Computed values

Neutral antisite Bi on the Mn sublattice in tetragonal RaMn₂Bi₂ [I4/mmm] (periodic cell with 25 atoms) was studied in r2SCAN, where its near-Fermi-level density of states (DOS, window half-width ≈ 0.4 eV) equals 0.215 states/eV per atom, its spin polarization ratio near the Fermi energy equals -43.41 %, its total magnetization of the cell equals 4.004 Bohr magnetons and its largest local spin magnetic moment μ_spin equals 4.096 Bohr magnetons.
Within PBEsol, tetragonal LaTiPt₂Zn [I-4m2] is found to have a near-Fermi-level density of states (DOS, window half-width ≈ 0.2 eV) of 1.059 states/eV per atom, a modulus of rigidity (Hill average) of 15.92 GPa, an aggregate Young's modulus Y (VRH) of 45.88 GPa, a C11 of 135.1 GPa, a C12 of 128.8 GPa and a C13 of 113.9 GPa.
The neutral As self-interstitial in tetragonal Cs₂Sr₂AsBi [P4mm] (24-atom supercell, elemental reference states) was studied in r2SCAN+D3(BJ), where its formation energy E_f equals 0.29 eV.
In the lab, undoped Si (orthorhombic o-Si24 (CAS zeolite type), Cmcm) shows a band gap of 1.3 eV (quasidirect, approximate). A substitutional vanadium impurity (site 2 of 3) in open-framework silicon (Si24) [Cmcm] (1/36 substitution) was studied in MS-B86bl, where its computed largest energy gap near the Fermi level equals 0.225 eV and its computed gap between the highest occupied and lowest unoccupied levels equals 0.225 eV.
Within r2SCAN, monoclinic Ba₄SnTe₃S₁₂ [Pm] (remark: doubtful: it includes the strain energy of another functional's geometry) is found to have an alloy formation enthalpy from the Pnma parent compounds BaTeS₃ and BaSnS₃ of 38.85 meV atom⁻¹.
Within HISS, a (100) slab of tetragonal HfCo₄As₂ [P4₂/mnm] (d_slab = 7.0 Å) is found to have a computed band-gap energy of 0.00 eV.
triclinic Rb₁₃Ba₂Au₅Br₁₀ [P1] (two dopants in close proximity) was studied in r2SCAN+D3(BJ) (remark: doubtful: it includes the strain energy of another functional's geometry), where its energy change ΔE on forming the pair from isolated defects equals 0.527 eV.
A Co atom occupying a Ni lattice site (10-fold site) in monoclinic PtPd₃Ni₄Si₈ [Pm] (1/8 substitution) was studied in BEEF-vdW (remark: doubtful: it includes the strain energy of another functional's geometry), where its substitution energy E_sub equals -0.25 eV.
Within WC, a (110) film of Hf5In3 (about 11 Å thick ({100} on the underlying cubic axes), with Sn for the outermost In) is found to have an electron work function of 3.67 eV.
A (110) slab of cubic Cs₂CrF₆ [Fm-3m] (d_slab = 12.6 Å) was studied in HSE06, where its computed band-gap energy equals 2.85 eV.
Within r2SCAN, orthorhombic Ta₅W₆Mo [Immm] is found to have a mean atomic volume of 16.6 Å^3/atom.
Within PBEsol+SOC, a (0001) slab of trigonal CoNi₂ [P-3m1] (d_slab = 12.0 Å) is found to have an electron work function of 5.01 eV.
N substituting for O (3-fold site) in Zn2HfO4 [C2/m] (1 in 20) was studied in HSE06, where its unit-cell edge length a equals 11.21 angstrom, its lattice parameter b equals 3.267 angstrom, its c-axis lattice parameter equals 5.191 angstrom, its average distance from the dopant site to its 3 nearest neighbors equals 2.090 angstrom and its per-atom volume change ΔV/V_0 equals 0.474 %.
Within HSE06, the neutral Co self-interstitial in trigonal Zr₆CoAs₂ [P31m] (periodic cell with 27 atoms) is found to have a near-Fermi-level density of states (DOS, window half-width ≈ 0.4 eV) of 0.561 states/eV per atom.
Within PBEsol, a P atom occupying an O lattice site (4-fold site) in fergusonite lutetium tantalate [C2/c] (6.25% P-doped) is found to have a total magnetization of the cell of 1 Bohr magnetons and a largest local spin magnetic moment μ_spin of 0.407 Bohr magnetons.
A (101) slab of tetragonal NaMgSb [P4/nmm] (d_slab = 11.8 Å) was studied in HSE06@PBE, where its IP equals 5.00 eV.